Computed values

GaTh [Pnma], uniaxial strain ε = -0.75% along [001]; r²SCAN; longest center-to-vertex distance in the Th coordination polyhedron: 3.292 Å; mean ε_trans: 0.233 %